{"compound": "RbScGeBr3Cl3", "space_group": "P1", "method": "mBEEF", "E_mix (ref. RbScGeCl6 and RbScGeBr6, both P312) [meV/atom]": -1.798}
{"compound": "RbScGeBr5Cl", "space_group": "P1", "method": "HSE06", "remark": "doubtful: it includes the strain energy of another functional's geometry", "E_mix (ref. RbScGeCl6 and RbScGeBr6, both P312) [meV/atom]": -0.447}